DFT results

formula; space group; case; method; result
Ba3Mo2O5Cl2; I4/mmm; -; HSE06; calculated energy band gap 2.34 eV
AsCr; P6₃/mmc, hexagonal; (202̄1) face; r²SCAN; specific surface energy 1.47 J/m2
Co3B; Cmcm; (130) surface; r²SCAN; workfunction 4.97 eV
Ba2PdMoTe4; P-1; -; r²SCAN; average volume per atom 34.3 Å^3/atom